First-principles data

According to r2SCAN meta-GGA, tetragonal Hf₀.₅Zr₀.₅O₂ in P42/nmc with non-compensating O vacancies at 1.56% of the O sites (ε_xx = ε_yy = 0% referred to the polar phase's (001) plane, this phase's own lowest-energy orientation, one SQS realization, Hf₁₆Zr₁₆O₆₃) (remark: the same calculation in r2SCAN+rVV10 missed its lab check) has an energy difference from the polar Pca2_1 film, E − E_film(Pca2_1) of 57.5 meV per formula unit.
According to r2SCAN meta-GGA, lanthanum-doped ZrO₂, monoclinic P21/c polymorph, 6.25% cation-site substitution, 1.56% of O sites vacant as compensation (ε_xx = ε_yy = +2% referred to the polar phase's (111) plane, this phase's own lowest-energy orientation, one SQS realization, Zr₃₀La₂O₆₃) (remark: not checked against measurements) has an energy difference from the polar Pca2_1 film, E − E_film(Pca2_1) of -4.3 meV per formula unit.
According to r²SCAN+rVV10, Pca2₁ Hf₀.₅Zr₀.₅O₂ with 12.5% Sc on cation sites, compensated by vacancies on 3.12% of O sites (ε_xx = ε_yy = +2% referred to the polar phase's (001) plane, this phase's own lowest-energy orientation, one SQS realization, Hf₁₄Zr₁₄Sc₄O₆₂) (remark: not checked against measurements) has an energy difference from the polar Pca2_1 film, E − E_film(Pca2_1) of -14.7 meV per formula unit.
At the r²SCAN+rVV10 level, tetragonal (P42/nmc) Hf0.5Zr0.5O2 with Ba on 3.12% of the cation sites and compensating vacancies on 1.56% of the O sites (clamped to the polar phase's (001) plane at +2% biaxial strain, in its own lowest orientation, one quasi-random Zr16Hf15BaO63 cell) (remark: this method missed its lab check; the tetragonal cell is distorted, and is tetragonal only on average) shows an energy difference from the polar Pca2_1 film, E − E_film(Pca2_1) of 57.8 meV per formula unit.
According to r²SCAN+rVV10, antipolar orthorhombic (Pbca) HfO2 with Be on 3.12% of the cation sites and compensating vacancies on 1.56% of the O sites (clamped to the polar phase's (001) plane at +2% biaxial strain, in its own lowest orientation, one quasi-random Hf31BeO63 cell) (remark: not checked against measurements) has an energy difference from the polar Pca2_1 film, E − E_film(Pca2_1) of -7.2 meV per formula unit.
According to r2SCAN meta-GGA, polar orthorhombic (Pca21) HfO2 with Sr on 6.25% of the cation sites and compensating vacancies on 3.12% of the O sites (clamped to the polar phase's (001) plane at +2% biaxial strain, in its own lowest orientation, one quasi-random Hf30Sr2O62 cell) (remark: not checked against measurements) has an energy difference from the polar Pca2_1 film, E − E_film(Pca2_1) of -18.4 meV per formula unit.
According to HSE06 on r²SCAN+rVV10 geometries, tetragonal HfO₂:Ti (P42/nmc, Ti at 12.5% of cations) (ε_xx = ε_yy = -2% referred to the polar phase's (001) plane, this phase's own lowest-energy orientation, one SQS realization, Hf₂₈Ti₄O₆₄) (remark: the same calculation in r2SCAN+rVV10 missed its lab check; the tetragonal cell is distorted, and is tetragonal only on average) has an energy difference from the polar Pca2_1 film, E − E_film(Pca2_1) of -2.7 meV per formula unit.
According to r2SCAN meta-GGA, monoclinic (P21/c) ZrO2 with Be on 3.12% of the cation sites and compensating vacancies on 1.56% of the O sites (clamped to the polar phase's (001) plane at +2% biaxial strain, in its own lowest orientation, one quasi-random Zr31BeO63 cell) (remark: not checked against measurements) has an energy difference from the polar Pca2_1 film, E − E_film(Pca2_1) of -84.8 meV per formula unit.
At the DFT-LDA level, zinc-doped Hf₀.₅Zr₀.₅O₂, monoclinic P21/c polymorph, 3.12% cation-site substitution, 1.56% of O sites vacant as compensation (ε_xx = ε_yy = +2% referred to the polar phase's (001) plane, this phase's own lowest-energy orientation, one SQS realization, Zr₁₆Hf₁₅ZnO₆₃) (remark: not checked against measurements) shows an energy difference from the polar Pca2_1 film, E − E_film(Pca2_1) of -74.2 meV per formula unit.
According to HSE06 on r²SCAN+rVV10 geometries, Ca-doped antipolar orthorhombic Pbca Hf₀.₅Zr₀.₅O₂ with 6.25% Ca on the cation sites and 3.12% charge-compensating O vacancies on the O sites (ε_xx = ε_yy = -2% referred to the polar phase's (001) plane, this phase's own lowest-energy orientation, one SQS realization, Hf₁₅Zr₁₅Ca₂O₆₂) (remark: not checked against measurements) has an energy difference from the polar Pca2_1 film, E − E_film(Pca2_1) of -46.9 meV per formula unit.
According to HSE06 on r²SCAN+rVV10 geometries, tetragonal (P42/nmc) Hf₀.₅Zr₀.₅O₂:Gd with Gd at a cation-site fraction of 6.25% and compensating V_O at an O-site fraction of 1.56% (ε_xx = ε_yy = +2% referred to the polar phase's (001) plane, this phase's own lowest-energy orientation, one SQS realization, Hf₁₅Zr₁₅Gd₂O₆₃) (remark: the same calculation in r2SCAN+rVV10 missed its lab check; the tetragonal cell is distorted, and is tetragonal only on average) has an energy difference from the polar Pca2_1 film, E − E_film(Pca2_1) of -48.9 meV per formula unit.
At the GGA-PBEsol level, antipolar orthorhombic (Pbca) HfO2 with Gd on 6.25% of the cation sites and compensating vacancies on 1.56% of the O sites (clamped to the polar phase's (001) plane at -2% biaxial strain, in its own lowest orientation, one quasi-random Hf30Gd2O63 cell) (remark: not checked against measurements) shows an energy difference from the polar Pca2_1 film, E − E_film(Pca2_1) of -37.9 meV per formula unit.
According to r²SCAN+rVV10, antipolar orthorhombic (Pbca) Hf0.5Zr0.5O2 with Mg on 6.25% of the cation sites and compensating vacancies on 3.12% of the O sites (clamped to the polar phase's (001) plane at -2% biaxial strain, in its own lowest orientation, one quasi-random Hf15Zr15Mg2O62 cell) (remark: not checked against measurements) has an energy difference from the polar Pca2_1 film, E − E_film(Pca2_1) of -44.9 meV per formula unit.
According to DFT-LDA, tetragonal (P42/nmc) ZrO2 with Ce on 12.5% of the cation sites (clamped to the polar phase's (111) plane at +2% biaxial strain, in its own lowest orientation, one quasi-random Zr28Ce4O64 cell) (remark: the same calculation in r2SCAN+rVV10 missed its lab check; the tetragonal cell is distorted, and is tetragonal only on average) has an energy difference from the polar Pca2_1 film, E − E_film(Pca2_1) of -10.2 meV per formula unit.
At the r²SCAN+rVV10 level, erbium-doped Hf₀.₅Zr₀.₅O₂, monoclinic P21/c polymorph, 6.25% cation-site substitution, 1.56% of O sites vacant as compensation (ε_xx = ε_yy = +2% referred to the polar phase's (111) plane, this phase's own lowest-energy orientation, one SQS realization, Hf₁₅Zr₁₅Er₂O₆₃) (remark: not checked against measurements) shows an energy difference from the polar Pca2_1 film, E − E_film(Pca2_1) of -0.6 meV per formula unit.
At the r²SCAN+rVV10 level, Y/Ta co-doped orthorhombic Pbcn HfO₂ with 6.25% Y and 6.25% Ta on the cation sites (ε_xx = ε_yy = -2% referred to the polar phase's (001) plane, this phase's own lowest-energy orientation, one SQS realization, Hf₂₈Y₂Ta₂O₆₄) (remark: not checked against measurements) shows an energy difference from the polar Pca2_1 film, E − E_film(Pca2_1) of 25.5 meV per formula unit.
According to r²SCAN+rVV10, polar orthorhombic (Pca21) HfO2 with La on 12.5% of the cation sites and compensating vacancies on 3.12% of the O sites (clamped to the polar phase's (001) plane at -2% biaxial strain, in its own lowest orientation, one quasi-random Hf28La4O62 cell) (remark: not checked against measurements; the polar phase is strongly distorted) has an energy difference from the polar Pca2_1 film, E − E_film(Pca2_1) of -21.9 meV per formula unit.
At the DFT-LDA level, Pca2₁ HfO₂ with 6.25% Sc on cation sites, compensated by vacancies on 1.56% of O sites (ε_xx = ε_yy = +3% referred to the polar phase's (001) plane, this phase's own lowest-energy orientation, one SQS realization, Hf₃₀Sc₂O₆₃) (remark: not checked against measurements) shows an energy difference from the polar Pca2_1 film, E − E_film(Pca2_1) of -24.5 meV per formula unit.
At the r²SCAN+rVV10 level, Al/Nb co-doped orthorhombic Pbcn HfO₂ with 6.25% Al and 6.25% Nb on the cation sites (ε_xx = ε_yy = -2% referred to the polar phase's (001) plane, this phase's own lowest-energy orientation, one SQS realization, Hf₂₈Al₂Nb₂O₆₄) (remark: not checked against measurements) shows an energy difference from the polar Pca2_1 film, E − E_film(Pca2_1) of -6.8 meV per formula unit.
At the DFT-LDA level, strontium-doped Hf₀.₅Zr₀.₅O₂, monoclinic P21/c polymorph, 3.12% cation-site substitution, 1.56% of O sites vacant as compensation (ε_xx = ε_yy = -1% referred to the polar phase's (001) plane, this phase's own lowest-energy orientation, one SQS realization, Zr₁₆Hf₁₅SrO₆₃) (remark: not checked against measurements) shows an energy difference from the polar Pca2_1 film, E − E_film(Pca2_1) of -20.1 meV per formula unit.
According to r²SCAN+rVV10, polar orthorhombic (Pca21) Hf0.5Zr0.5O2 with N on 3.12% of the anion sites and compensating vacancies on 1.56% of the O sites (clamped to the polar phase's (111) plane at +2% biaxial strain, in its own lowest orientation, one quasi-random Hf16Zr16O61N2 cell) (remark: not checked against measurements) has an energy difference from the polar Pca2_1 film, E − E_film(Pca2_1) of 0.0 meV per formula unit.
According to r2SCAN meta-GGA, ZrO₂ in the monoclinic P21/c structure with 3.12% O-site vacancies, uncompensated (in-plane lattice fixed to that of the (111)-oriented polar phase under 0% biaxial strain, own lowest-energy orientation, Zr₃₂O₆₂ supercell) (remark: not checked against measurements; the monoclinic phase is strongly distorted) has an energy difference from the polar Pca2_1 film, E − E_film(Pca2_1) of 32.7 meV per formula unit.
According to GGA-PBEsol, antipolar orthorhombic (Pbca) HfO2 with Sn on 6.25% of the cation sites (clamped to the polar phase's (001) plane at 0% biaxial strain, in its own lowest orientation, one quasi-random Hf30Sn2O64 cell) (remark: not checked against measurements) has an energy difference from the polar Pca2_1 film, E − E_film(Pca2_1) of -13.9 meV per formula unit.
At the DFT-LDA level, tetragonal (P42/nmc) ZrO₂:Nd with Nd at a cation-site fraction of 6.25% and compensating V_O at an O-site fraction of 1.56% (ε_xx = ε_yy = -2% referred to the polar phase's (001) plane, this phase's own lowest-energy orientation, one SQS realization, Zr₃₀Nd₂O₆₃) (remark: the same calculation in r2SCAN+rVV10 missed its lab check) shows an energy difference from the polar Pca2_1 film, E − E_film(Pca2_1) of -33.2 meV per formula unit.